Within r2SCAN+rVV10, Ni(111) bonded to Pb-terminated PbTiO<sub>3</sub>(100) (remark: this method failed a lab check: a work of adhesion's change between two substrates) is found to have an interfacial work of separation of 1.14 J/m2, an effective work of adhesion min(W<sub>sep</sub>, 2γ_metal) of 1.14 J/m2 and a Young's contact angle of 123 deg.
Within r2SCAN+rVV10 with HSE06 band edges, Ge(100) on top of CaS(100) is found to have a valence band offset (Ge relative to CaS) of 2.63 eV and a conduction band offset (Ge relative to CaS) of -0.0942 eV.
Within r2SCAN+rVV10 with HSE06 band edges, Ni(001) bonded to Ta<sub>2</sub>O<sub>5</sub>(100) is found to have a Schottky barrier height for electrons of 0.990 eV.
Within r2SCAN+rVV10 with HSE06 band edges, MoSe2 on Sb2Te3 is found to have a conduction band offset (MoSe<sub>2</sub> relative to Sb<sub>2</sub>Te<sub>3</sub>) of 0.635 eV.
Within r2SCAN+rVV10 with HSE06 band edges, BaZnO<sub>2</sub>(10-10) on top of MoSe<sub>2</sub>(0001) is found to have a valence band offset (BaZnO<sub>2</sub> relative to MoSe<sub>2</sub>) of -0.719 eV and a conduction band offset (BaZnO<sub>2</sub> relative to MoSe<sub>2</sub>) of 1.86 eV.
Pb(111) bonded to Nb<sub>2</sub>O<sub>5</sub>(111) was studied in r2SCAN+rVV10 with HSE06 band edges, where its Schottky barrier height for electrons equals 0.511 eV.
MoS<sub>2</sub>/InSe bilayer was studied in r2SCAN+rVV10, where its E<sub>bind</sub> equals 14.3 meV/Å², its interlayer spacing equals 3.43 Å and its interface dipole potential step equals 0.00611 eV.
HgCdO<sub>2</sub>(100) on top of Si(111) was studied in r2SCAN+rVV10 with HSE06 band edges, where its valence band offset (HgCdO<sub>2</sub> relative to Si) equals -0.829 eV and its conduction band offset (HgCdO<sub>2</sub> relative to Si) equals -0.0945 eV.
Within HSE06 with spin–orbit coupling, the In<sub>x</sub>Al<sub>1−x</sub>N (x = 0.125)/In<sub>0.1875</sub>Al<sub>0.0625</sub>Ga<sub>0.75</sub>N interface (substrate: Al<sub>0.0625</sub>Ga<sub>0.9375</sub>N(0001)) (remark: this method failed a lab check: barrier for holes) is found to have a valence band offset (In<sub>0.125</sub>Al<sub>0.875</sub>N relative to In<sub>0.1875</sub>Al<sub>0.0625</sub>Ga<sub>0.75</sub>N) of -0.625 eV.
an YPtSb(110)/NaF(100) junction, fit 2 was studied in r2SCAN+rVV10, where its interfacial work of separation equals 0.608 J/m2, its d<sub>min</sub> (film–substrate) equals 2.31 Å and its interfacial dipole energy equals 2.21 eV.
Within r2SCAN+rVV10, Fd-3m LiZn(100) on P42/mnm TiO2(100) (remark: this method failed a lab check: work of separation) is found to have an interfacial work of separation of 1.17 J/m2.
the K<sub>x</sub>Ag<sub>1−x</sub>TaO<sub>3</sub> (x = 0.5)/PbSnO<sub>3</sub> interface (substrate: BaTiO<sub>3</sub>(001)) was studied in a dielectric-dependent hybrid with spin–orbit coupling, where its valence band offset (K<sub>0.5</sub>Ag<sub>0.5</sub>TaO<sub>3</sub> relative to PbSnO<sub>3</sub>) equals -0.226 eV, its calculated band gap of K<sub>0.5</sub>Ag<sub>0.5</sub>TaO<sub>3</sub> equals 3.58 eV and its calculated band gap of PbSnO<sub>3</sub> equals 3.18 eV.
Within r2SCAN+rVV10 with HSE06 band edges, I222 Ag2BaSnSe4(001) on Fd-3m C(110) is found to have a valence band offset (Ag<sub>2</sub>BaSnSe<sub>4</sub> relative to C) of 1.47 eV and a conduction band offset (Ag<sub>2</sub>BaSnSe<sub>4</sub> relative to C) of -2.96 eV.
Within r2SCAN+rVV10, V(110) on ZrC(001) (rock salt structure) is found to have an interfacial work of separation of 3.77 J/m2, an effective work of adhesion min(W<sub>sep</sub>, 2γ_metal) of 3.77 J/m2, a Young's contact angle of 73.2 deg and an interfacial separation of 1.37 Å.
Within r2SCAN+rVV10 with HSE06 band edges, MoSi<sub>2</sub>N<sub>4</sub>/SnS<sub>2</sub> bilayer is found to have a conduction band offset (MoSi<sub>2</sub>N<sub>4</sub> relative to SnS<sub>2</sub>) of 1.35 eV.
a PtTe(0001)/ZnP<sub>2</sub>(001) junction was studied in r2SCAN+rVV10 (remark: this method failed a lab check: work of separation), where its interfacial work of separation equals 0.517 J/m2.